First-principles data

When the etch step (*Si)3SiCl + H2O(g) → (*Si)2SiCl(OH) + *SiH (H2O breaking the Si-Si back bond) on Si(111), with one H on each top Si atom (1.15 nm² cell) is calculated with transition-state theory on HSE06-D3(BJ)//r²SCAN+rVV10 with a CCSD(T) cluster correction (remark: r2SCAN+rVV10 missed its lab check on barriers), the log10(r/s⁻¹) for barrier crossing per vacant site from the gas at 1 Torr and 25 °C is -32.6, the log10(r/s⁻¹) for barrier crossing per vacant site from the gas at 1 Torr and 250 °C is -17.6, the log10(r/s⁻¹) for barrier crossing per vacant site from the gas at 1 Torr and 600 °C is -9.5 and the log10 of the rate constant in s⁻¹ for reaction from the adsorbed state at 25 °C is -26.1.
We ran ωB97M-V/SMD//B3LYP-D4 with 12 explicit outer waters and a learned potential's vibrations on the aqueous conversion of [CoCl6]³⁻ (octahedral, singlet) to [CoCl6]³⁻ (octahedral, quintet) (remark: not checked against measurements; unsure by about 10 kJ/mol; a closed shell was kept, though an open one is lower; a species often fell apart among outer waters) and found that its ΔG°(25 °C) is 44.0 kJ/mol.
When the aqueous conversion of [Ba(C2O4)(H2O)8] (tricapped trigonal prismatic, singlet, ligand bound by 1 carboxyl O) to [Ba(C2O4)(H2O)5] (capped trigonal prismatic, singlet, ligand bound by 2 carboxyl O) (balanced by liquid water; ligand, in any protonation state: oxalate) is calculated with PBE0-D3(BJ)/SMD//B3LYP-D4 with no outer waters (remark: not checked against measurements), the ΔG°(25 °C) is -16.5 kJ/mol.
When a Zn atom (bonded to 4 O; 3.26 Å from the defect) at interstitial H (charge +1; as a hydroxyl; nearest metals In at 2.5 Å, In at 2.7 Å, Zn at 2.8 Å, In at 2.9 Å and In at 3.0 Å) in amorphous In-Ga-Zn oxide (In:Ga:Zn = 5:1:3) is calculated with r2SCAN meta-GGA (remark: not checked against measurements; a learned potential made the glass; without the cell's charged background, about 0.2 eV higher per unit of positive charge; with the core hole its sign may differ), the initial-state ΔBE(Zn 1s) vs. the Zn mean in the defect-free film is -0.07 eV and the initial-state contribution to the Zn 1s binding energy shift, referenced to the same atom with no defect present is 0.08 eV.
When CH<sub>3</sub>NH<sub>2</sub>* on ScSi(010) (Sc/Si termination, cell with c < a < b) is calculated with RPBE//rev-vdW-DF2 (remark: the same calculation in rev-vdW-DF2 missed its lab check on binding energies; the program warned about an electronic state), the harmonic Gibbs free energy of adsorption at 10 Pa and 200 °C is 0.53 eV, the harmonic Gibbs free energy of adsorption at 10 Pa and 300 °C is 0.77 eV and the harmonic Gibbs free energy of adsorption at 10 Pa and 400 °C is 1.00 eV.
When a-SiOₓ with x = 1.5 and one extra Mg atom (defect charge 0, energetically preferred site of each cell, arithmetic mean over cells) is calculated with r2SCAN meta-GGA (remark: not checked against measurements; the glass is a bond-switching model; the glass settled further in some cells), the solution energy with bulk magnesium as the reference state is 0.88 eV and the solution energy referenced to the isolated Mg atom is -0.83 eV.
We ran transition-state theory on r²SCAN+rVV10 on the reaction Hf(OiPr)4 → C12H27HfO4* + H* (by C-H scission; Hf(OiPr)4 = tetraisopropoxohafnium) at a full inhibitor layer of (dimethylamino)trimethylsilane (bound by SiMe3(NMe2) → SiC5H14N* + ½ H2; 1.9 per nm²) on Ru(0001) (clean surface) (cell footprint 1.57 nm², gas pressure set to 10 Pa) (remark: not checked against measurements; an unconfirmed saddle; the inhibitors move aside, over an unknown barrier; with estimated vibrations) and found that its Arrhenius activation energy E<sub>a</sub> with the adsorbed state as initial state, T = 250 °C is 0.17 eV, its log₁₀ of the Arrhenius prefactor for the surface reaction starting from the adsorbed state, in s⁻¹, at 250 °C is 11.4, its log10 of the rate constant from the adsorbed state in s⁻¹ at 250 °C is 9.8, its base-10 logarithm of the reverse rate coefficient in s⁻¹ at 250 °C is 7.9 and its log10 of the reaction probability per impingement at T = 250 °C is -7.1.
When the gas-phase dissociative ionization e⁻ + GaMe2(dmp) → GaMe2 + dmp⁺ (rearranged) + 2 e⁻ (dmp: 3-dimethylaminopropyl) is calculated with PBE0-D3(BJ)//ωB97X-D3(BJ) (remark: not checked against measurements), the thermochemical threshold at 0 K is 8.71 eV.
When an In atom (neighbours O at 2.07, 2.13, 2.17 and 2.40 Å; H at 1.82 Å; nearest metal Ga at 3.13 Å; 1.82 Å from the defect) at interstitial H (charge -1; as H on metal; nearest metals In at 1.8 Å, In at 2.2 Å, Ga at 2.6 Å, In at 2.8 Å and In at 3.4 Å) in In-Ga-Zn oxide (amorphous, 3:1:1 metal atomic ratio) is calculated with HSE06 ΔSCF on r²SCAN geometries (remark: not checked against measurements; a learned potential made the glass; usually not the lowest form at this charge; includes a lasting rearrangement of the glass; without the cell's charged background, about 0.2 eV higher per unit of positive charge), the In 3d core-level binding energy shift relative to the In average in the defect-free film is 0.14 eV.
When Pt_3 cluster on the clean TaC(100) surface (adsorption only, no surface reaction) is calculated with DFT (PBEsol) (remark: the same calculation in r2SCAN+rVV10 missed its lab check), the energy of the heaped or upright form less the flat-lying form is 0.63 eV.
We ran B3LYP-D4/C-PCM on the intermediate in the aqueous cleavage of the Si-C bond of SiF3-CH3 (a cluster model of a low-k organosilicate) by acid hydrolysis with H3O⁺ (2 further explicit waters, etchant at 1 mol/L, associative path; at this point: adduct) and found that its Si(central)–C(leaving) bond length is 1.840 Å, its Si-O bond length (entering group) is 2.118 Å and its angle between the newly bound group and the leaving group at the reaction center is 85 degrees.
We ran r²SCAN with spin–orbit coupling + Boltzmann transport with a constant mean free path on La5Pb3P [P63/mcm] (r2SCAN structure) (remark: the same calculation in r2SCAN missed its lab check; its Fermi surface is small, so slight doping could change this greatly; the mean Hall coefficient's sign depends on the scattering that is assumed) and found that its Hall carrier concentration n<sub>H</sub> at 295 K (from the magnitude of the mean R<sub>H</sub>) is 0.0314 ×10²² cm⁻³ and its μ<sub>H</sub>(295 K) per nm of mean free path is 5.10 cm² V⁻¹ s⁻¹.
When a Zn atom (bonded to 4 O; 2.46 Å from the defect) at interstitial H (charge -1; as a hydroxyl; nearest metals Ga at 2.4 Å, Zn at 2.5 Å, Zn at 2.6 Å, Zn at 2.7 Å and Ga at 2.9 Å) in In-Ga-Zn oxide (amorphous, 1:3:6 metal atomic ratio) is calculated with HSE06 on r²SCAN geometries (remark: such values missed their lab check; a learned potential made the glass; metals trap two of the electrons, and in HSE06 such forms are almost never as stable as charge +1; includes a lasting rearrangement of the glass), the C_Q (e²qQ/h) of ⁶⁷Zn is 21.2 MHz.
We ran ωB97M(2)//PBE0-D3(BJ) on the gas-phase reaction TaHCl4 → TaHCl3 + Cl and found that its bond dissociation energy at 298 K (as an enthalpy) is 386.5 kJ/mol.
We ran r2SCAN meta-GGA on lithium niobium oxide (LiNbO<sub>3</sub>) [R3c] (LiNbO<sub>3</sub>-type crystal, [0001] tensile test, cell otherwise free to relax) (remark: past the first instability in r2SCAN) and found that its volumetric strain at a tensile strain of 12.5% is 7.3 %, its volumetric strain at a tensile strain of 15% is 9.2 %, its volumetric strain at a tensile strain of 17.5% is 11.3 %, its volumetric strain at a tensile strain of 20% is 13.6 %, its volumetric strain at a tensile strain of 22.5% is 16.3 % and its volumetric strain at a tensile strain of 25% is 19.0 %.
When a Ga atom (bonded to 5 O; 3.94 Å from the defect) at interstitial H (charge -1; as H on metal; nearest metals Ga at 1.6 Å, Zn at 1.8 Å, Zn at 2.9 Å, Ga at 3.1 Å and Zn at 3.5 Å) in amorphous InGaZnO4 is calculated with LAK on r²SCAN geometries (remark: such values missed their lab check; a learned potential made the glass; usually not the lowest form at this charge; includes a lasting rearrangement of the glass), the ⁷¹Ga quadrupolar coupling constant C_Q is 15.9 MHz.